- zinc-blende BeSe, 5 GPa: GFN1-xTB (tight binding) atomic volume 16.2 A^3/atom